{"formula": "ZrSi3O8", "sg": "C222", "xc": "PBE", "calculated minimum direct energy gap [eV]": 4.636}
{"formula": "AlBSb2", "case": "sheet", "xc": "HSE06@PBE", "calculated minimum direct energy gap [eV]": 1.542}